Calculated properties

At the r²SCAN level, AgZrSi2O7 (C2) shows a mean phonon frequency ⟨ω⟩ for Ag atoms of 114 cm^-1, a mean phonon frequency ⟨ω⟩ for Zr atoms of 221 cm^-1, a mean phonon frequency ⟨ω⟩ for Si atoms of 577 cm^-1 and a mean phonon frequency ⟨ω⟩ for O atoms of 481 cm^-1.
According to r²SCAN, HfAl4C4 (P-3m1, No. 164) has an average phonon frequency ⟨ω⟩ of 446 cm^-1, a ΘD from the first moment of the phonon DOS of 857 K, a largest phonon band gap of 20 cm^-1, a zero-point vibrational energy of 83.0 meV atom⁻¹ and a specific isochoric heat capacity cv at T = 298 K of 0.456 J/g·K.
At the r²SCAN+rVV10 level, LaScSb (I4/mmm, No. 139) shows a mean phonon frequency ⟨ω⟩ for La atoms of 98 cm^-1, a mean phonon frequency ⟨ω⟩ for Sc atoms of 167 cm^-1 and a mean phonon frequency ⟨ω⟩ for Sb atoms of 113 cm^-1.
At the r²SCAN level, Lu2GeO5 (C2/c, No. 15) shows a mean phonon frequency ⟨ω⟩ for Lu atoms of 133 cm^-1, a mean phonon frequency ⟨ω⟩ for Ge atoms of 312 cm^-1 and a mean phonon frequency ⟨ω⟩ for O atoms of 449 cm^-1.
According to r²SCAN+U, MnV2TeO7 (P-1, No. 2) has a mean phonon frequency ⟨ω⟩ for Mn atoms of 193 cm^-1, a mean phonon frequency ⟨ω⟩ for V atoms of 352 cm^-1, a mean phonon frequency ⟨ω⟩ for Te atoms of 179 cm^-1 and a mean phonon frequency ⟨ω⟩ for O atoms of 438 cm^-1.
At the r²SCAN+rVV10 level, Ba2Cd2As3 (C2/m, No. 12) shows a mean phonon frequency ⟨ω⟩ for Ba atoms of 87 cm^-1, a mean phonon frequency ⟨ω⟩ for Cd atoms of 95 cm^-1 and a mean phonon frequency ⟨ω⟩ for As atoms of 138 cm^-1.
According to r²SCAN+rVV10, Cu2MnSnTe2Se2 (C2, No. 5) has a mean phonon frequency ⟨ω⟩ for Cu atoms of 121 cm^-1, a mean phonon frequency ⟨ω⟩ for Mn atoms of 157 cm^-1, a mean phonon frequency ⟨ω⟩ for Sn atoms of 131 cm^-1, a mean phonon frequency ⟨ω⟩ for Te atoms of 113 cm^-1 and a mean phonon frequency ⟨ω⟩ for Se atoms of 149 cm^-1.
At the r²SCAN+U level, MgMnP4O12 (C2/c, No. 15) shows a mean phonon frequency ⟨ω⟩ for Mg atoms of 304 cm^-1, a mean phonon frequency ⟨ω⟩ for Mn atoms of 200 cm^-1, a mean phonon frequency ⟨ω⟩ for P atoms of 643 cm^-1 and a mean phonon frequency ⟨ω⟩ for O atoms of 531 cm^-1.
According to r²SCAN, Ta3Ge (P42/n) has a mean phonon frequency ⟨ω⟩ for Ta atoms of 132 cm^-1 and a mean phonon frequency ⟨ω⟩ for Ge atoms of 232 cm^-1.
At the r²SCAN level, Mg4ZrN4 (P-1, No. 2) shows a mean phonon frequency ⟨ω⟩ for Mg atoms of 308 cm^-1, a mean phonon frequency ⟨ω⟩ for Zr atoms of 241 cm^-1 and a mean phonon frequency ⟨ω⟩ for N atoms of 479 cm^-1.
At the r²SCAN level, ZnCr5S8 (I-4m2, No. 119) shows a mean phonon frequency ⟨ω⟩ for Zn atoms of 147 cm^-1, a mean phonon frequency ⟨ω⟩ for Cr atoms of 225 cm^-1 and a mean phonon frequency ⟨ω⟩ for S atoms of 272 cm^-1.
According to r²SCAN+rVV10, tellurium tetrafluoride (P212121, No. 19) has a mean phonon frequency ⟨ω⟩ for Te atoms of 183 cm^-1 and a mean phonon frequency ⟨ω⟩ for F atoms of 298 cm^-1.
At the r²SCAN level, Sr3P3N7 (P2/c, No. 13) shows a mean phonon frequency ⟨ω⟩ for Sr atoms of 132 cm^-1, a mean phonon frequency ⟨ω⟩ for P atoms of 576 cm^-1 and a mean phonon frequency ⟨ω⟩ for N atoms of 590 cm^-1.
According to r²SCAN, perovskite SrIrO3 has an average phonon frequency ⟨ω⟩ of 296 cm^-1, a ΘD from the first moment of the phonon DOS of 567 K, a largest phonon band gap of 75 cm^-1, a zero-point vibrational energy of 55.0 meV atom⁻¹ and a specific isochoric heat capacity cv at T = 298 K of 0.312 J/g·K.
At the r²SCAN level, Zr5CuSb3 (P63/mcm, No. 193) shows a mean phonon frequency ⟨ω⟩ for Zr atoms of 161 cm^-1, a mean phonon frequency ⟨ω⟩ for Cu atoms of 144 cm^-1 and a mean phonon frequency ⟨ω⟩ for Sb atoms of 138 cm^-1.
At the r²SCAN+rVV10 level, W2Te3Se (Pm, No. 6) shows a mean phonon frequency ⟨ω⟩ for W atoms of 152 cm^-1, a mean phonon frequency ⟨ω⟩ for Te atoms of 132 cm^-1 and a mean phonon frequency ⟨ω⟩ for Se atoms of 185 cm^-1.
According to r²SCAN, AgBiOSe (P4/nmm) has a mean phonon frequency ⟨ω⟩ for Ag atoms of 86 cm^-1, a mean phonon frequency ⟨ω⟩ for Bi atoms of 83 cm^-1, a mean phonon frequency ⟨ω⟩ for O atoms of 339 cm^-1 and a mean phonon frequency ⟨ω⟩ for Se atoms of 117 cm^-1.
According to r²SCAN+U, double perovskite La2MnTiO6 has a mean phonon frequency ⟨ω⟩ for La atoms of 126 cm^-1, a mean phonon frequency ⟨ω⟩ for Mn atoms of 205 cm^-1, a mean phonon frequency ⟨ω⟩ for Ti atoms of 313 cm^-1 and a mean phonon frequency ⟨ω⟩ for O atoms of 376 cm^-1.
According to r²SCAN, B1 lithium bromide has a mean phonon frequency ⟨ω⟩ for Li atoms of 209 cm^-1 and a mean phonon frequency ⟨ω⟩ for Br atoms of 90 cm^-1.
According to r²SCAN, calcium scandate (Cmcm, No. 63) has a mean phonon frequency ⟨ω⟩ for Ca atoms of 228 cm^-1, a mean phonon frequency ⟨ω⟩ for Sc atoms of 288 cm^-1 and a mean phonon frequency ⟨ω⟩ for O atoms of 412 cm^-1.
At the r²SCAN level, AgPd2(PO4)2 (Fddd, No. 70) shows an average phonon frequency ⟨ω⟩ of 443 cm^-1, a ΘD from the first moment of the phonon DOS of 850 K, a largest phonon band gap of 265 cm^-1, a zero-point vibrational energy of 82.4 meV atom⁻¹ and a specific isochoric heat capacity cv at T = 298 K of 0.436 J/g·K.
At the r²SCAN+rVV10 level, Zn5Te4S (Imm2, No. 44) shows a mean phonon frequency ⟨ω⟩ for Zn atoms of 142 cm^-1, a mean phonon frequency ⟨ω⟩ for Te atoms of 119 cm^-1 and a mean phonon frequency ⟨ω⟩ for S atoms of 247 cm^-1.
According to r²SCAN, MnInCrSe3 (Cmcm, No. 63) has a mean phonon frequency ⟨ω⟩ for Mn atoms of 160 cm^-1, a mean phonon frequency ⟨ω⟩ for In atoms of 54 cm^-1, a mean phonon frequency ⟨ω⟩ for Cr atoms of 186 cm^-1 and a mean phonon frequency ⟨ω⟩ for Se atoms of 135 cm^-1.
At the r²SCAN level, SrCu2Sb2 (P4/nmm, No. 129) shows a mean phonon frequency ⟨ω⟩ for Sr atoms of 99 cm^-1, a mean phonon frequency ⟨ω⟩ for Cu atoms of 114 cm^-1 and a mean phonon frequency ⟨ω⟩ for Sb atoms of 114 cm^-1.